First-principles data

[RPBE//r2SCAN+rVV10] bare (100) face of TiN, reaction C5H7O2* + H2O → Hacac + OH* at a full inhibitor layer of acetylacetone (enol) (bound by Hacac → C5H7O2* + ½ H2; 3.4 per nm²), 1.78 nm² periodic slab model (remark: r2SCAN+rVV10 missed its lab check on layers' densities and losses): reaction energy from the separated reactants to the adsorbed products = 0.71 eV, net reaction energy with reactants and products at infinite separation = -1.07 eV, product desorption energy = -1.78 eV
[r2SCAN+rVV10] a-HfO₂ with a surface OH coverage of 6.7 per nm², reaction O-H* + Hf(OtBu)4 → O-Hf(OtBu)3* + tBuOH (Hf(OtBu)4 = tetrakis(tert-butoxo)hafnium) at a full inhibitor layer of trimethoxy(propyl)silane (bound by Si(nPr)(OMe)3 + H* → SiC5H13O2* + CH4O; 2.5 per nm²), less one molecule per cell,, 1.19 nm² periodic slab model (remark: not checked against measurements; one patch of a glass that a learned potential made): reaction energy from the separated reactants to the adsorbed products = -0.51 eV, net reaction energy with reactants and products at infinite separation = 0.11 eV
[r2SCAN+rVV10//rev-vdW-DF2] surface reaction BC(ads) → B(ads) + C(ads) on NiSi₂(111) with Si termination (remark: not checked against measurements): ΔE_rxn (species adsorbed separately) = 2.06 eV
[RPBE//rev-vdW-DF2] reaction NH₃* + I* → NH₂* + HI* on Si-terminated CoSi₂(111) (remark: not checked against measurements): ΔE_rxn (species adsorbed separately) = 1.05 eV
[rev-vdW-DF2//r2SCAN+rVV10] clean Cu(111), reaction Hf(NMe2)4 → C8H23HfN4* + H* (by C-H scission; Hf(NMe2)4 = tetrakis(dimethylamido)hafnium) at a full inhibitor layer of ethanol (bound by EtOH → C2H5O* + ½ H2; 4.7 per nm²), less one molecule per cell,, 1.48 nm² periodic slab model (remark: not checked against measurements; the inhibitors move aside, over an unknown barrier): reaction energy from the separated reactants to the adsorbed products = 0.42 eV
[optB88-vdW//rev-vdW-DF2] bond scission of adsorbed CCC(C)O that gives CCCC* and O* on ruthenium (101̄1) (remark: not checked against measurements): ΔE_rxn (species adsorbed separately) = -0.49 eV
[RPBE//rev-vdW-DF2] on Mo(321), the step SiH₂OC(CH₃)(CHC(CH₃)(O))(a) → acac(a) + SiH₂(a), acac: acetylacetonate (remark: not checked against measurements): ΔE_rxn (species adsorbed separately) = -0.84 eV
[RPBE//rev-vdW-DF2] the reaction AlBr2I* → AlBrI* + Br* on Al-terminated Al3Ta(110) (remark: this method puts whole depositions too far uphill): ΔE_rxn (species adsorbed separately) = 0.22 eV